First-principles data

Formula	Symmetry	observed	Functional	Remark	Result
orthorhombic MgFe2CrO6	#33	-	r²SCAN	-	density 4.58 g/cm³; cohesive energy 5.21 eV/atom
orthorhombic K2Cd3Te4	#21	-	HSEsol	-	formation energy -0.74 eV per atom
trigonal TlNO3	#144	-	r²SCAN	-	magnetic moment 0.00 μB per atom
beta-NiO(OH)	#12	-	r2SCAN+rVV10	-	magnetic moment 0.00 μB per atom
MnCoNi3Ga4	P4/mmm	-	r²SCAN	the magnetic order is undecided	largest atomic moment 3.67 μB; magnetisation 0.51 T; size of the spin polarisation at Fermi level 16 %; lead of parallel spins over the best other order 3 meV per magnetic atom
cubic Fe11Si5	#221	-	r²SCAN	the magnetic order is undecided	largest atomic moment 2.81 μB; magnetisation 1.09 T; size of the spin polarisation at Fermi level 39 %; lead of parallel spins over the best other order 15 meV per magnetic atom
rhombohedral BaPoO3	#167	-	r²SCAN	-	magnetic moment 0.00 μB per atom
orthorhombic GdMnFe	#74	-	r²SCAN	-	volume 18.7 Å³ per atom
tetragonal Nb2SbN2	#139	-	r2SCAN+rVV10	-	density 7.73 g/cm³; energy above competing phases 379 meV/atom; cohesive energy 5.94 eV/atom; states at Fermi level 0.37 per eV per atom
monoclinic MnVO3F	#9	-	r2SCAN+U	-	formation energy -2.44 eV per atom
cubic La3Sb	#221	-	r²SCAN	-	volume 31.4 Å³ per atom
orthorhombic Lu2AgF7	#36	-	r²SCAN	-	volume 14.5 Å³ per atom
LiTi2Cl6	C2/m	-	r2SCAN+U	the magnetic order is undecided	largest atomic moment 1.20 μB; magnetisation 0.17 T; lead of parallel spins over the best other order 0.0 meV per magnetic atom
rhombohedral Rb2Lu3AuO6	#166	-	HSE06	-	magnetic moment 0.00 μB per atom
tetragonal MnFeIr	#107	-	r²SCAN	-	formation energy -0.17 eV per atom
rhombohedral CsAu3Tl2P2	#166	-	r2SCAN+rVV10	-	volume 26.3 Å³ per atom
tetragonal RbLuW2O8	#126	-	HSE06	-	formation energy -2.52 eV per atom
tetragonal Li2CuTaSe4	#111	-	HSE06	-	calculated least direct gap 3.23 eV; density 4.21 g/cm³; energy above competing phases 0 meV/atom
tetragonal MgPt5P	#123	-	r²SCAN	-	magnetic moment 0.00 μB per atom
hexagonal Zr3Ti2Si3	#193	-	r²SCAN	-	magnetic moment 0.00 μB per atom
monoclinic PbS	#11	PbS (Fm-3m): band gap = 0.41 eV (bulk)	r²SCAN	-	calculated band gap 1.74 eV
orthorhombic Ta2Nb2B3C	#63	-	PBE	-	volume 11.5 Å³ per atom
orthorhombic V2C	-	-	PBE	-	magnetic moment 0.00 μB per atom
monoclinic CsPbI3	#11	-	HSE06	-	calculated band gap 2.84 eV